DFT results

Crystal & System & Method & Remark & Shortest bond length Ru-Ru [Å] & Longest bond length Ru-Ru [Å] & Bond length Ru-Ta (to the adsorbate) [Å] \\
\hline
clean Ru(0001) & surface Ru atom (bonded to 9 Ru, and to Ta of the adsorbate; 0.1 Å above the adsorbate-free surface's top heavy atom) beside reacted Ta(NMe2)5 (split into C8H24N4Ta (on Ru) and C2H6N (on Ru)), surface coverage 0.99 nm⁻² & r2SCAN+rVV10 & other products may be lower & 2.62 & 2.77 & 2.55 \\